Computed values

formula  symmetry  method  bulk elastic modulus [GPa]  experimental value
B1 thorium monoselenide  -  r2SCAN+rVV10  111  bulk modulus 125 GPa
monoclinic Mg<sub>4</sub>Cd<sub>10</sub>SnTe<sub>16</sub>  Cm  r2SCAN+rVV10  35  -